{"formula": "clean monoclinic ZrO2(001) slab", "case": "surface Zr atom (bonded to 6 O; 0.9 Å below the adsorbate-free surface's top heavy atom) beside reacted acetylacetone (enol) (split into C5H7O2 (on Zr) and H (on O)), adsorbed at an areal density of 0.93/nm²", "xc": "PBEsol ΔSCF on r2SCAN+rVV10 geometries", "remark": "its lab check passed, but had no case like this; the surface is metastable, as it has a lower form; other products may be lower; less sure for a transition metal in a compound", "EB(Zr 3d5/2) − EB(substrate Zr 3d5/2) [eV]": -0.05}